DFT results

* Ag substituting for Cu at the Σ5 (310)[001] symmetric tilt grain boundary in fcc Cu, one Ag atom per 0.20 nm² of boundary, pulled along its normal at 0 K with the lateral lattice held, 40-site bicrystal 3.6 Å across at its narrowest with boundaries 12 Å apart: PBEsol (remark: not checked against measurements; usually a few % past an instability) ideal tensile strength σ_max (peak normal stress) 17.9 GPa